DFT results

orthorhombic AlCo₃Mo₂ (Cmmm) was studied in PBEsol, where its formation energy from the elements equals -0.13 eV atom⁻¹. orthorhombic AlAs₃Ga₂ (Cmc2₁) (Cmc21 order with 56% unlike pairs) was studied in HSE06, where its formation energy from the elements equals -0.52 eV atom⁻¹. Within HSE06, CeCu2Al3 (P6/mmm) (remark: doubtful: it includes the strain energy of another functional's geometry) is found to have a formation energy from the elements of -0.58 eV atom⁻¹. monoclinic Co₆Fe₃Ni₂Pd₄ (Cm) (Cm order with 67% unlike pairs) was studied in r2SCAN, where its formation energy from the elements equals 0.05 eV atom⁻¹. Within PET-OMat-S (machine-learned potential), cubic CoNb₆Pt (Pm-3) is found to have a formation energy from the elements of -0.23 eV atom⁻¹. orthorhombic Al₂As₃B₄N₃ (Amm2) was studied in BEEF-vdW, where its formation energy from the elements equals -0.09 eV atom⁻¹. monoclinic Al₆CuRu₂ (C2/m) (C2/m order) was studied in HSE06 (remark: doubtful: it includes the strain energy of another functional's geometry), where its formation energy from the elements equals -0.33 eV atom⁻¹. monoclinic Al₃InN₃Sb (Cm) was studied in r2SCAN+D4+SOC (remark: doubtful: it includes the strain energy of another functional's geometry), where its formation energy from the elements equals -0.77 eV atom⁻¹. Within SevenNet-l3i5 (machine-learned potential), tetragonal Ce₂InNi₄Si₃ (P-4m2) is found to have a formation energy from the elements of -0.67 eV atom⁻¹. monoclinic Cd₃Mg₃Se₂Te₄ (Cm) was studied in SCAN+rVV10 (remark: doubtful: it includes the strain energy of another functional's geometry), where its formation energy from the elements equals -0.79 eV atom⁻¹. Within optB88-vdW, rhombohedral Ga₃N₂Sb (R3) (remark: doubtful: it includes the strain energy of another functional's geometry) is found to have a formation energy from the elements of 0.00 eV atom⁻¹. Within OFR2, InMoW2Se3 (P21/m) (remark: doubtful: it includes the strain energy of another functional's geometry) is found to have a formation energy from the elements of -0.34 eV atom⁻¹. monoclinic potassium cyanamide (K₂CN₂) (C2/m) was studied in r2SCAN, where its formation energy from the elements equals -0.62 eV atom⁻¹. orthorhombic Br₄Na₂Sn (Cmmm) was studied in WC, where its formation energy from the elements equals -1.46 eV atom⁻¹. Within SevenNet-l3i5+D3(BJ) (machine-learned potential), triclinic As₂O₂S (P1) (P1 order with 44% unlike pairs) is found to have a formation energy from the elements of -0.82 eV atom⁻¹. orthorhombic In₂Pd₃ (Fddd) was studied in SevenNet-l3i5 (machine-learned potential), where its formation energy from the elements equals -0.36 eV atom⁻¹. Within RPA@r2SCAN, triclinic S₃Sr₂ (P-1) is found to have a formation energy from the elements of -1.90 eV atom⁻¹. Within PET-MAD-S 1.6 (machine-learned potential), InSbTe2 (C2/m) is found to have a formation energy from the elements of -0.21 eV atom⁻¹. trigonal Cl₆CuInTi (P312) was studied in SevenNet-l3i5 (machine-learned potential), where its formation energy from the elements equals -1.17 eV atom⁻¹. tetragonal HfNTa₂ (P4/nmm) was studied in r2SCAN, where its formation energy from the elements equals -0.91 eV atom⁻¹. Within r2SCAN, rhombohedral C₂Cu₃Ni₃ (R32) (remark: doubtful: it includes the strain energy of another functional's geometry) is found to have a formation energy from the elements of 0.28 eV atom⁻¹. Within r2SCAN, orthorhombic PtSbZr (Pnma) (remark: doubtful: it relaxed to a cell whose proportions differ from the given one's by over 8%) is found to have a formation energy from the elements of -0.84 eV atom⁻¹. Within BLYP, tetragonal N₃Ta₄ (I4/mmm) (remark: doubtful: it includes the strain energy of another functional's geometry) is found to have a formation energy from the elements of -1.03 eV atom⁻¹. rhombohedral Cs₂HgK₂Sb₂ (R-3m) was studied in HSE06, where its formation energy from the elements equals -0.51 eV atom⁻¹. Within PBEsol, D022 Ni₃V is found to have a formation energy from the elements of -0.26 eV atom⁻¹. trigonal NbSSe (P3m1) was studied in r2SCAN+D3(BJ), where its formation energy from the elements equals -1.09 eV atom⁻¹. triclinic CaCd₂O₄Sn (P1) was studied in OFR2 (remark: doubtful: it includes the strain energy of another functional's geometry), where its formation energy from the elements equals -1.56 eV atom⁻¹. hexagonal GaMgPt (P-62m) was studied in SCAN+rVV10, where its formation energy from the elements equals -0.88 eV atom⁻¹. trigonal Ag₃In₂ (P-3m1) was studied in PET-OMat-S (machine-learned potential), where its formation energy from the elements equals -0.02 eV atom⁻¹. monoclinic C₇H₆N₂O₈ (C2) was studied in LDA (remark: doubtful: it includes the strain energy of another functional's geometry), where its formation energy from the elements equals -0.65 eV atom⁻¹. Within r2SCAN, tetragonal BiVZn (I4/mmm) is found to have a formation energy from the elements of 0.08 eV atom⁻¹. Within PET-OMat-S (machine-learned potential), monoclinic ordered Hf₀.₅Ti₀.₅Se₂ (C2/c) (remark: doubtful: it includes the strain energy of another functional's geometry) is found to have a formation energy from the elements of -1.20 eV atom⁻¹.